Task: estimate the r2SCAN meta-GGA result for SrMgAg2Ga in Imm2, no. 44.
Answer: imaginary part of the interband dielectric function at 0.5 eV 66, imaginary part of the interband dielectric function at 0.75 eV 26, imaginary part of the interband dielectric function at 1 eV 30, imaginary part of the interband dielectric function at 1.25 eV 23, imaginary part of the interband dielectric function at 1.5 eV 22 and imaginary part of the interband dielectric function at 2 eV 10

Task: estimate the r2SCAN+rVV10 result for C24H28N2O6 in P-1.
Answer: B/G ratio 2.42, speed of longitudinal sound waves 3.83 km s⁻¹, S-wave velocity VS 1.98 km s⁻¹, average acoustic velocity 2.21 km s⁻¹, characteristic Debye temperature Θ 321 K and minimum phonon thermal conductivity 1.0 W/m-K